Computed values

orthorhombic Rh5Ge3 (Pbam)
functional: r²SCAN
shear modulus: 61 GPa
Young's modulus: 165 GPa

K2V3O8 fresnoite
functional: r2SCAN+U
shear modulus: 22 GPa
Young's modulus: 56 GPa